Crystal; Case; Functional; Remark; Transition-state energy (relative to the separated reactants) [eV]; Activation barrier (from the adsorbed state) [eV]; Shift of the transition-state energy by the inhibitor (inhibited less uninhibited surface, each at its best site) [eV]; Reaction energy (from the separated reactants to the adsorbed products) [eV]; Reaction energy (from the separated reactants to the separated products) [eV]
amorphous SiO2 with 4.1 OH/nm²; "reaction O-H* + HfCp(NMe2)3 → O-Hf(C5H5)(NMe2)2* + HNMe2 (HfCp(NMe2)3 = (cyclopentadienyl)tris(dimethylamido)hafnium) at a full inhibitor layer of (dimethylamino)trimethylsilane (bound by SiMe3(NMe2) + H* → SiC3H9* + C2H7N; 2.8 per nm²), less one molecule per cell,, 1.45 nm² supercell"; rev-vdW-DF2//r²SCAN+rVV10; "not checked against measurements; one patch of a glass that a learned potential made; the slab has a lower form"; -0.44; 0.25; 1.02; -0.77; -0.85